DFT results

Crystal; Symmetry; Case; Functional; Remark; Result
Mg2HfSbO6; R3; -; AM05; doubtful: it includes the strain energy of another functional's geometry; enthalpy of formation -2.44 eV per atom
BiSb3SeTe5; -; two-dimensional (2D) nanosheet, uniaxial strain of +4% in the sheet plane, transverse to the shortest primitive vector; DFT-r2SCAN; -; in-plane strain perpendicular to the loading direction -0.734 %
intermetallic PdAuBi2; P-3m1, #164; external pressure of 2 GPa; SevenNet-l3i5 (machine-learned potential); -; bulk modulus B_0 82 GPa
calcium tin oxide (Ca2SnO4); Pbam, #55; +2% biaxial strain parallel to (100); PET-MAD-S 1.6 (machine-learned potential); -; "strain-induced change in total energy 7.903 meV per atom; average in-plane stress (σ_xx + σ_yy)/2 (tensile > 0) 4.753 GPa"